{"formula": "B-Nb2O5", "sg": "C2/c", "case": "F on O's site, on the 8f site with 2 Nb neighbours at a mean 1.94 Å", "xc": "DD-RSH-CAM", "closest fluorine–niobium distance, charge state +1 [Å]": 1.98, "off-centre displacement of the F atom at charge +1 [Å]": 0.05, "closest fluorine–niobium distance, charge state 0 [Å]": 2.04, "off-centre displacement of the F atom at charge 0 [Å]": 0.13}